Simulation summary

FeSi (space group P6_3/mmc, #194), (10-10) slab, 7.2 Å thin film / DFT (PBE) / mean distance to the nearest neighbour: 2.334 Å / distance between the film's outermost nuclei: 6.265 Å / shortest distance between two atoms: 2.328 Å
HfTiN (space group Cmmm), (100) surface, 10.4 Å film / DFT (PBEsol) / mean distance to the nearest neighbour: 2.107 Å / distance between the film's outermost nuclei: 9.443 Å / shortest distance between two atoms: 2.002 Å
AlInO3 (space group P6_3/mmc, #194), (10-10) slab, 8.5 Å thin film / DFT (PBEsol) / mean distance to the nearest neighbour: 1.911 Å / distance between the film's outermost nuclei: 7.671 Å / shortest distance between two atoms: 1.758 Å
O5TiW (space group Pmn2_1, #31), (100) slab, 3.8 Å thin film / DFT (PBE) / mean distance to the nearest neighbour: 1.779 Å / distance between the film's outermost nuclei: 3.143 Å / shortest distance between two atoms: 1.716 Å
VS (space group Pnma), (001) surface, 11.4 Å film / DFT (PBEsol) / mean distance to the nearest neighbour: 2.271 Å / distance between the film's outermost nuclei: 10.24 Å / shortest distance between two atoms: 2.188 Å
Al2AsP (space group R3m, #160), (11-20) slab, 7.9 Å thin film / DFT (PBEsol) / mean distance to the nearest neighbour: 2.367 Å / distance between the film's outermost nuclei: 6.580 Å / shortest distance between two atoms: 2.331 Å
OTl2 (space group R-3m, #166), atomically thin sheet, 4 layers thick / r2SCAN+rVV10 / mean distance to the nearest neighbour: 2.523 Å / height between the outermost atoms: 22.17 Å / mean spacing of the layers: 6.380 Å
CuPt-type As2GaIn, (11-20) slab, 4.2 Å thin film / DFT (PBEsol) / mean distance to the nearest neighbour: 2.464 Å / distance between the film's outermost nuclei: 2.799 Å / shortest distance between two atoms: 2.413 Å